DFT results

PdIrNb2 (P4/mmm); GGA-PBEsol; θD from the mean sound velocity: 379.4 K
Ti4W (C2/m); HSE03; θD from the mean sound velocity: 363.9 K
CoAgSeS (Cm); MACE-MPA-0+D3(BJ) (machine-learned potential); θD from the mean sound velocity: 204.2 K
ScSbGa2O6 (Pcc2); MACE-MPA-0+D3(BJ) (machine-learned potential); θD from the mean sound velocity: 321.9 K
Ni5Nb (Cmmm); GGA-PBEsol; θD from the mean sound velocity: 477.4 K
InGaAlP3 (Cc); GFN1-xTB (tight binding); θD from the mean sound velocity: 358.3 K
PbHg2S3 (Cc); GGA-PBEsol; θD from the mean sound velocity: 115.7 K
KRbNaInF6 (F-43m); LDA+SOC; θD from the mean sound velocity: 341.9 K
Ca2PdCuAl4 (Amm2); GGA-PBEsol; θD from the mean sound velocity: 403.9 K
Ag3LiPd4Zr4 (Imm2); PET-OMat-S (machine-learned potential); θD from the mean sound velocity: 277.7 K
ScIn2YN4 (R3m); GGA-PBEsol; θD from the mean sound velocity: 561.4 K
SrCaNBr (P-3m1); SG4; θD from the mean sound velocity: 330.2 K
LaAlCO (P63mc); GGA-PBEsol; θD from the mean sound velocity: 483.7 K
AlSc2N3 (Pmmm); GGA-PBEsol; θD from the mean sound velocity: 946.8 K
TaVWRu (P4mm); HSE; θD from the mean sound velocity: 392.4 K
BaPb3Se4 (Cmmm); LDA; θD from the mean sound velocity: 202.2 K
ZrTiMo2Si4 (Pm); GGA-PBEsol; θD from the mean sound velocity: 531.8 K
LaSH (P63/mmc); GGA-PBEsol; θD from the mean sound velocity: 411.5 K
AuPtPdTi (I-4m2); GGA-PBEsol; θD from the mean sound velocity: 327.2 K
Ga2Al3As5 (Imm2); PET-OMAD-S (machine-learned potential); θD from the mean sound velocity: 339.4 K
Ni5Mo (Cmmm); GGA-PBEsol; θD from the mean sound velocity: 495.6 K
Al9Nb2Ti (Fmmm); GGA-PBEsol; θD from the mean sound velocity: 652.5 K
Al4P2AsSb (Pmm2); PET-MAD-S 1.6 (machine-learned potential); θD from the mean sound velocity: 399.2 K
Ta4Ni2S7O5 (Amm2); MACE-MPA-0 (machine-learned potential); θD from the mean sound velocity: 228.6 K